Simulation summary

Na2PtPb3 (space group Cmcm) by DFT-r2SCAN → E_f -0.25 eV/atom
Gd2Pt2Zn (space group Cmmm) by DFT-r2SCAN → E_f -0.99 eV/atom